Calculated properties

At the r2SCAN meta-GGA level, a Fe$_{i}$ center in AlN$_{2}$Ti in I4$_{1}$/amd (an ordered alloy) shows a Bader charge of Fe of -0.31 e, a magnetic moment of Fe of 1.06 μB, a relaxation volume of 18.7 Å³, a shortest Fe-N distance of 1.83 Å, a shortest Fe-Al distance of 2.10 Å and a shortest Fe-Ti distance of 2.25 Å.

At the GGA-PBEsol level, a single W adatom on Cu(111) with 0.25 ML Sn substituted into the top layer (remark: not checked against measurements; the adatom is metastable, as it's lower once it enters or rearranges the surface; functionals disagree on its spin; the added element's arrangement is assumed) shows a hopping diffusion barrier in the easiest direction of 0.626 eV and a barrier for exchange with a surface atom of 1.016 eV.

At the collision-limit rate theory on r2SCAN-D4//ωB97X-D3(BJ) level, the ligand redistribution AlH(CH$_{3}$)Cl(g) + BH$_{3}$(g) → AlH$_{2}$Cl(g) + BH$_{2}$CH$_{3}$(g) (remark: not checked against measurements; no saddle was found, and the real rate may be far lower; the pair may be trapped as a complex) shows a log10 of an upper bound on the rate constant in cm³ molecule⁻¹ s⁻¹ (100 °C, high-pressure limit) of -9.2, a log10 of an upper bound on the rate constant in cm³ molecule⁻¹ s⁻¹ (200 °C, high-pressure limit) of -9.2, a log10 of an upper bound on the rate constant in cm³ molecule⁻¹ s⁻¹ (300 °C, high-pressure limit) of -9.1 and a log10 of an upper bound on the rate constant in cm³ molecule⁻¹ s⁻¹ (400 °C, high-pressure limit) of -9.1.

At the transition-state theory with Eckart tunneling on CCSD(T)//ωB97X-D3(BJ) level, the protolytic elimination of CH$_{3}$OH from Hf(CH$_{3}$O)$_{2}$(OH)$_{2}$ + H$_{2}$O to form Hf(CH$_{3}$O)(OH)$_{3}$ in the gas phase (remark: the same calculation in ωB97M-V missed its lab check on rates; overstated, as the saddle lies below the reactants; its basis overbinds saddles with such heavy atoms, so the barrier is probably too low) shows a log10 of the rate constant in cm³ molecule⁻¹ s⁻¹ (100 °C, high-pressure limit) of -13.4, a log10 of the rate constant in cm³ molecule⁻¹ s⁻¹ (200 °C, high-pressure limit) of -13.5, a log10 of the rate constant in cm³ molecule⁻¹ s⁻¹ (300 °C, high-pressure limit) of -13.6 and a log10 of the rate constant in cm³ molecule⁻¹ s⁻¹ (400 °C, high-pressure limit) of -13.6.

At the rev-vdW-DF2 level, *Al(CH$_{3}$)$_{3}$ → *Al(CH$_{3}$)$_{2}$ + *CH$_{3}$ on RhAl(110) (Al/Rh-terminated, Rh precoverage 15.8 nm⁻²) (1.01 nm² cell) (remark: this method missed its lab check on clean surfaces' barriers; only an estimate, as no saddle converged; further bonds break past the saddle) shows an energy of the transition state relative to the gas-phase reactant of -2.42 eV.

At the RPBE level, a single Y adatom on Ir(111) (remark: the same calculation in r2SCAN+rVV10 missed its lab check on barriers) shows a hopping diffusion barrier in the easiest direction of 0.231 eV.

At the r2SCAN meta-GGA level, Lu on Hf's site next to Ta on Hf's site in monoclinic HfO2 in P21/c (charge 0) (remark: such values missed their lab check, which had only other elements) shows an initial-state Hf 4f binding-energy shift from the perfect crystal (one atom 3.1 Å from the defect's centre) of -0.11 eV.

According to r2SCAN on rescaled PBEsol geometries, a free-standing 1.1 nm thick (110) film of Ni in Fm-3m (9 atomic layers, 300 K, current along [1-10]) (remark: not checked against measurements) has a ballistic conductance per width (Fermi level shifted by -0.2 eV) of 21.6 G₀/nm, a ballistic conductance per width (Fermi level shifted by -0.1 eV) of 22.2 G₀/nm, a ballistic conductance per width (Fermi level shifted by +0.1 eV) of 22.0 G₀/nm and a ballistic conductance per width (Fermi level shifted by +0.2 eV) of 22.3 G₀/nm.

According to r2SCAN meta-GGA, NNb in Fm-3m (under a constant hydrostatic tension of 2 GPa, in tension along [111], other stresses relaxed, stress and strain counted from the hydrostatic state) (remark: in r2SCAN the structure is unstable, or nearly so, even before it's strained) has a strain enthalpy (at 45% tensile strain) of 1278.4 meV/atom, a strain enthalpy (at 47.5% tensile strain) of 1416.1 meV/atom, a strain enthalpy (at 50% tensile strain) of 1554.7 meV/atom, a strain enthalpy (at 52.5% tensile strain) of 1693.2 meV/atom, a strain enthalpy (at 55% tensile strain) of 1831.1 meV/atom and a strain enthalpy (at 57.5% tensile strain) of 1967.8 meV/atom.

According to GGA-PBEsol, a perovskite SrZrO$_{3}$ supercell of 8 formula units with 1 Zr replaced by Zn and 1 O removed (lowest arrangement found, stress-free, space group P1, pseudocubic axes a ≤ b ≤ c, single domain at 0 K and fixed strain) (remark: not checked against measurements; the cell is polar, so this may be a frozen ferroelectric's response) has a permittivity between fields of ±1 MV/cm (along a) of 34.8, a polarization induced by 1 MV/cm (along a, in the stiffer sense) of 2.99 μC/cm², an energy density stored at 1 MV/cm (along a, in the stiffer sense) of 1.49 J/cm³, a polarization induced by 1 MV/cm (along a, in the softer sense) of 3.00 μC/cm² and an energy density stored at 1 MV/cm (along a, in the softer sense) of 1.49 J/cm³.

According to PBEsol on HSE06 geometries, a Se$_{O}$ center in m-O$_{2}$Zr (charge +1, spin 1/2, on the O site with 3 Zr at a mean 2.09 Å, about C1 symmetry, nucleus: Zr with 6 O at 2.03 to 2.25 Å and 1 Se at 2.95 Å, 2.95 Å from the atom with the most spin) (remark: this charge is never the stable one; the isotropic part lacks core polarization) has an axial ⁹¹Zr hyperfine coupling b (A∥ = a + 2b) of -2.79 MHz.

At the ωB97M-V//r2SCAN+rVV10 level, ZnEt2 adsorbed on bare β-Si3N4(10-10) (coverage 0.76 per nm², intact) (remark: not checked against measurements; at best metastable, as a reacted form is lower in r2SCAN+rVV10) shows an adsorption energy (negative if bound) of -1.55 eV.